First-principles data

Compound; Symmetry; System; Method; Remark; Result
gas-phase electron-impact dissociative ionization SiF(OH)2 + e⁻ → OH⁺ + SiF(OH) + 2e⁻; -; -; ωB97M-V//ωB97X-D3(BJ); not checked against measurements; thermodynamic energy threshold E_thr at 0 K 16.16 eV
amorphous In2O3 (a-In2O3); -; In atom (bonded to 5 O at 2.06 to 2.33 Å), defect-free, melt-quenched sample 1; r2SCAN with semicore states; "such values missed their lab check, which had only other elements; a learned potential made the glass"; indium-115 quadrupolar coupling C_Q 105 MHz
reaction Co(Cp)* → Co(cyclo[CCHCHCHCH])* + H* on Co/Si-terminated CoSi(100); -; -; harmonic transition-state theory on rev-vdW-DF2; this method missed its lab check on barriers; "log10(kf/s⁻¹) at 200 °C 4.4; log10(kf/s⁻¹) at 300 °C 5.8; log10(kf/s⁻¹) at 400 °C 6.8; log₁₀(k_−1/s⁻¹), reverse step, per site with θ = 1 for each reacting adsorbate, T = 300 °C 11.0"
the gas-phase reaction Ir(EtCp)(CO)2 + H2 → IrH(CO)2 + EtCpH; -; -; PBE0-D3(BJ); "not checked against measurements; the saddle lies below the separated products; oxidative addition wasn't searched"; "single-step enthalpy barrier at 298 K from separated reactants 143.3 kJ/mol; entropy change from separated reactants to the transition state of one step (298 K, 1 bar) -120 J/(mol K)"
RhSi; #62; Si self-interstitial; r2SCAN; "not checked against measurements; a lower path may exist"; "a-axis migration volume 3.9 Å3; Vineyard prefactor for migration along a 0.75 THz; absolute value of the saddle-point imaginary phonon frequency for diffusion along a 4.5 THz"
Hf0.5Zr0.5O2:B (Pca2₁, 6.25% cation-site substitution, 1.56% of O sites vacant for charge balance); -; zero external stress, random alloy modelled by one Hf15Zr15B2O63 SQS; PBEsol; "not checked against measurements; uncertain, as one strain is very soft"; "polycrystalline bulk modulus in the Hill approximation 193 GPa; Hill-averaged shear modulus 85 GPa"
*CH3C(O)O → *CH2C(O)O + *H over Mo(321); -; -; harmonic transition-state theory on r2SCAN+rVV10//rev-vdW-DF2; the same calculation in rev-vdW-DF2 missed its lab check on barriers; "log10(kf/s⁻¹) at 200 °C 4.4; log10(kf/s⁻¹) at 300 °C 5.6; log10(kf/s⁻¹) at 400 °C 6.5; log₁₀(k_−1/s⁻¹), reverse step, per site with θ = 1 for each reacting adsorbate, T = 300 °C 1.8"
clean m-HfO2(-111); -; "surface Hf atom (bonded to 5 O, and to F of the adsorbate; 1.2 Å below the adsorbate-free surface's top heavy atom) beside reacted WF6 (split into F5W (on Hf and O) and F (on Hf)), 0.76 nm⁻² coverage"; r2SCAN on r2SCAN+rVV10 geometries; other products may be lower; "ground-state QTAIM charge of Hf 2.63 e; final-state Bader charge of Hf, including the core-hole charge 2.77 e"
clean Cu(100) surface; -; "reaction HfCl4 → HfCl3* + Cl* at a full inhibitor layer of (dimethylamino)trimethylsilane (bound by SiMe3(NMe2) → SiC5H14N* + ½ H2; 2.0 per nm²), 1.01 nm² slab cell, gas phase at 10 Pa"; transition-state theory on r2SCAN+rVV10; "not checked against measurements; from a constrained structure, not a true saddle; the inhibitors move aside, over an unknown barrier; the top may be a constrained point on the way into the layer; with estimated vibrations"; "Arrhenius activation energy Ea with the adsorbed state as initial state, T = 250 °C 0.99 eV; log10 of the attempt frequency for reaction from the adsorbed state in s⁻¹ at 250 °C 13.5; log10 of the rate constant from the adsorbed state in s⁻¹ at 250 °C 3.9; lg(k_rev/s⁻¹), T = 250 °C 3.7; log10 of the one-way (forward) rate per site in s⁻¹ at 250 °C, with no reverse reaction 1.2"
gaseous Ge(O)Me2; -; name: dimethyloxogermanium; PBE0-D3(BJ)//ωB97X-D3(BJ); not checked against measurements; "first vertical ionization energy 8.97 eV; IP_ad 8.65 eV; EA (adiabatic) 0.70 eV; vertical detachment energy of the anion 1.61 eV"
gas-phase dissociative ionization e⁻ + V(NEtMe) → V + NEtMe⁺ (rearranged) + 2 e⁻; -; -; ωB97M-V//ωB97X-D3(BJ); "not checked against measurements; a ground state's spin is unsure"; thermodynamic energy threshold E_thr at 0 K 7.94 eV
β-N4Si3; -; Ta-for-Si substitution, at the chemical-potential limit giving the lowest formation energy, Δμ(Ta) = -1.67 eV, Δμ(Si) = -1.6 eV (elemental references); r2SCAN with HSE06 band edges; not checked against measurements; "defect formation energy at the valence band maximum (q = +1) -0.31 eV; defect formation energy at the valence band maximum (q = 0) 2.88 eV; defect formation energy at the valence band maximum (q = -1) 7.25 eV; defect formation energy at the valence band maximum (q = -2) 12.45 eV; formation energy for EF in the middle of the band gap 2.57 eV"
gaseous GaMe3(AsH3); -; name: (arsine)trimethylgallium; binary-encounter-Bethe (BEB) theory on Hartree-Fock orbitals with an ωB97M-V threshold; not checked against measurements; "total cross section for ionization by electron impact at 10 eV 0.291 Å²; total cross section for ionization by electron impact at 12 eV 1.10 Å²; total cross section for ionization by electron impact at 15 eV 2.73 Å²; total cross section for ionization by electron impact at 20 eV 7.08 Å²; total cross section for ionization by electron impact at 30 eV 12.6 Å²; total cross section for ionization by electron impact at 50 eV 16.9 Å²"
amorphous oxide with a metal composition of In:Ga:Zn = 4:1:1; -; O atom (bonded to 2 In and 1 Zn at 1.92 to 2.09 Å), defect-free, melt-quenched sample 2; LAK on r2SCAN geometries; "such values missed their lab check; a learned potential made the glass"; electric quadrupole coupling constant C_Q of the O-17 nucleus 3.90 MHz
CH3O(ads) on Si-terminated TiSi2(111), C54 phase; -; -; optB88-vdW//rev-vdW-DF2; the same calculation in rev-vdW-DF2 missed its lab check; formation energy E_f with respect to gaseous CH4, H2O and H2 0.04 eV
a-MoO3 with 4.1 OH/nm² (Mo native oxide model); -; "reaction O-H* + MoO2Cl2 → O-MoO2Cl* + HCl at a full inhibitor layer of 3-hexyne (bound by hexyne + H* → C6H11*; 2.7 per nm²), less one molecule per cell,, 1.46 nm² slab cell, gas phase at 10 Pa"; transition-state theory on rev-vdW-DF2//r2SCAN+rVV10; "not checked against measurements; from a constrained structure, not a true saddle; one patch of a glass that a learned potential made; the products lie above the transition state; with estimated vibrations"; "lg(r_net / s⁻¹) per site, competing pathways excluded, T = 250 °C -2.5; lg(r_net / s⁻¹) per site, competing pathways excluded, T = 400 °C -2.2; lg(r_net / s⁻¹) per site, competing pathways excluded, T = 550 °C -1.9"
amorphous SiO2 (OH/Si = 1/6, modeled as Si36O75H6); -; reaction Si-OH + NH3 → Si-NH2 + H2O of one molecule with one Si-OH bond, at one 1.61 Å bond picked as typical, with the attacked Si bonded to 4 O, and the leaving O to 1 H and 1 Si at an angle of 123° to the bond, at the transition state; r2SCAN+rVV10; the glass is a bond-switching model; "Bader effective charge of the Si being attacked 3.24 e; leaving O Bader charge -1.32 e; Bader charge on the N atom of the molecule -1.56 e; q_Bader(transferred H) 0.57 e"
Ir; #225; H at a vacancy trap site; r2SCAN; not checked against measurements; "log₁₀(N_vac/N_host) for a trapped H fraction of 0.5 at T = 100 °C -12.9; log₁₀(N_vac/N_host) for a trapped H fraction of 0.5 at T = 400 °C -7.2; log₁₀(N_vac/N_host) for a trapped H fraction of 0.5 at T = 800 °C -4.6"
non-crystalline Al2SiO5; -; one N2 molecule, guest stationary in the most stable position of one cell, its centre 2.49 Å from the nearest atom of the empty glass, nearest guest–host pair N–O at 2.60 Å; r2SCAN+rVV10; "a learned potential made the glass; bonds of the glass change; counted from a lower form of the glass"; "atoms-in-molecules (AIM) net molecular charge -0.07 e; molecular bond length 1.114 Å; maximum host-atom displacement 0.66 Å; glass deformation energy E_def 0.24 eV"
gaseous WF4(NHMe2); -; name: (dimethylamine)tetrafluorotungsten; ωB97M-V//ωB97X-D3(BJ); "not checked against measurements; a ground state's spin is unsure"; adiabatic electron affinity (anion is a weakly bound complex of fragments) 0.93 eV
Pd2Si; P-62m; interstitial Si; r2SCAN + transition-state theory with r2SCAN vibrations; "this method missed its lab check on diffusion in compounds; the vibrations may not be converged with the k-points; a lower path may exist; the crystal distorts easily, so it may depend on the cell; may be far off, as the crystal is nearly unstable; an unusually large prefactor, for which the harmonic approximation is untested"; log10 of the defect diffusivity in the basal plane in cm²/s at 300 °C -24.4
L12 Al3Sc(111)/L12 Al3Sc(111) interface with 3.5 × 10¹⁴ Cl atoms/cm²; -; bottom-to-top order, close-packed directions parallel, both leads aligned; r2SCAN + Landauer transport; "this method missed its lab check on sharp joins of pure metals; an idealized interface"; "RA product 1.56 fΩ m²; ⟨R⟩, average electron reflection probability 45.8 %; Landauer G/A 0.2927 ×10¹⁵ S/m²"
first transition state in the aqueous cleavage of the Si-N bond of Si(NH2)3-NH2 (a cluster model of silicon nitride) by acetic acid; -; "3 further explicit waters, etchant at 1 mol/L, associative path; at this point: Si-O forms"; B3LYP-D4/C-PCM; -; "Si–N(leaving group) distance 1.853 Å; magnitude of the imaginary vibrational frequency 87 1/cm; Si···O distance for the bond being formed 2.227 Å; forming bond–leaving group bond angle 84 deg"
α-Al2O3; #167; Al monovacancy, charge -2, spin 1/2, about C1 symmetry, nucleus: Al with 6 O at 1.91 to 1.93 Å, part of the defect, 3.76 Å from the atom with the most spin; HSE06; the isotropic part lacks core polarization; "smallest-magnitude principal component of A(²⁷Al) 0.36 MHz; aluminum-27 A-tensor principal value ranked second by magnitude -0.69 MHz; aluminum-27 A-tensor principal value with the largest magnitude -0.70 MHz"
gaseous AlH(OSiMe3)⁺; -; singlet, rearranged, cation of: hydrido(trimethylsiloxo)aluminium; ωB97X-D3(BJ); -; charge on the Al atom from Hirshfeld population analysis (HPA) 0.79 e
gas-phase dissociative ionization e⁻ + MoCl(NCMe)2 → MoCl(NCMe)⁺ + MeCN + 2 e⁻; -; NCMe: acetonitrile; PBE0-D3(BJ)//ωB97X-D3(BJ); not checked against measurements; thermodynamic energy threshold E_thr at 0 K 7.15 eV
isolated Cu adatom on NH-terminated TiN(111) (1 ML NH on the sites of the next N layer); -; -; RPBE; "the same calculation in r2SCAN+rVV10 missed its lab check on metal adatoms; an idealized termination"; adatom binding energy relative to the free atom (negative = bound) -1.025 eV
GaInO4Zn; #160; N-for-O substitution, lattice site of multiplicity 3 and Wyckoff letter a, bonded to 3 Ga, bond lengths averaging 1.91 Å; HSE06; "the host's gap may be too narrow; not checked against measurements"; "ε(0/-1) − Ev 2.30 eV; Ec − ε(0/-1) 0.74 eV"
amorphous Ta2O5; -; reaction Ta-O + H2O → Ta-OH + H-O of one molecule with one Ta-O bond, at one 2.05 Å bond picked as typical, with the attacked Ta bonded to 6 O, and the leaving O to 3 Ta at angles of 108° and 124° to the bond, before the molecule comes; r2SCAN+rVV10; a learned potential made the glass; "Bader effective charge of the Ta being attacked 2.92 e; leaving O Bader charge -1.26 e"
reaction Mo(N(CH3)2)4(NH2)* → Mo(HN(CH3)2)(N(CH3)2)3(NH)* on Mo/N-terminated β-Mo2N(001); -; -; optB88-vdW//rev-vdW-DF2; the same calculation in rev-vdW-DF2 missed its lab check; barrier height from the adsorbed reactant to the transition state 1.25 eV
the gas-phase reaction WCl5I → WCl5 + I; -; -; PBE0-D3(BJ); spin-orbit coupling is treated only roughly; "reaction enthalpy for bond cleavage at 298 K 75.6 kJ/mol; reaction entropy ΔSr (298 K, 1 bar) 140 J/(mol K)"
H-containing amorphous SiBCN (8 at.% H, simulated as Si28B24N54C8H10); -; one HF molecule, at the bottleneck in one periodic cell, closest contact 1.97 Å between H of the gas and C of the glass, opening centred 2.46 Å from the nearest atom of the undisturbed structure; r2SCAN+rVV10; "not checked against measurements; the glass is a bond-switching model; for the intact gas, which may also react with the glass; the gas reacts beyond the saddle"; "permeation activation energy EP (maximum along the most favorable pathway through the glass, measured from the free gas) -0.13 eV; bottleneck energy of the easiest diffusion path through the glass, relative to the most stable site 0.75 eV; ΔZPE (permeation barrier) 0.06 eV"